## orthorhombic BaAuGa (Pnma)
PET-MAD-S 1.6 (machine-learned potential) results
Debye temperature ΘD from the average sound velocity: 148.5 K

## monoclinic Pt3PdCoNiGe6 (Pm)
MACE-MPA-0 (machine-learned potential) results
Debye temperature ΘD from the average sound velocity: 244.1 K

## hexagonal TiNbPd4Al2 (P-6m2), superlattice with 1/1 periodicity
PET-OMAD-S (machine-learned potential) results
Debye temperature ΘD from the average sound velocity: 351.8 K

## orthorhombic ordered Ta0.5Nb0.5Pd3 (Pmm2), superlattice with 1/1 periodicity
MACE-MPA-0 (machine-learned potential) results
Debye temperature ΘD from the average sound velocity: 332.6 K

## Ga4PN2Sb (I-4)
MACE-MPA-0 (machine-learned potential) results
Debye temperature ΘD from the average sound velocity: 305.6 K

## trigonal Ni2TeS6 (P-31m)
PBEsol results
Debye temperature ΘD from the average sound velocity: 314.1 K

## Cu2C2N2SeS (Pc), 2 + 2 superlattice
PBEsol results
Debye temperature ΘD from the average sound velocity: 282.6 K

## BaPt2Ag2Au (Cccm)
PET-OMAD-S (machine-learned potential) results
Debye temperature ΘD from the average sound velocity: 218.7 K

## rhombohedral V3Cr3Au2 (R32), superlattice with 1/1 periodicity
SevenNet-0 (machine-learned potential) results
Debye temperature ΘD from the average sound velocity: 280.8 K

## Ba4PbP (P4/mmm)
PBEsol results
Debye temperature ΘD from the average sound velocity: 130.9 K

## orthorhombic Ti4Ni3Pt3 (Amm2), superlattice with 1/1 periodicity
MACE-MPA-0 (machine-learned potential) results
Debye temperature ΘD from the average sound velocity: 297.1 K

## orthorhombic CdTiAlGa (Pmmm), superlattice with 1/1 periodicity
LDA results
Debye temperature ΘD from the average sound velocity: 421.9 K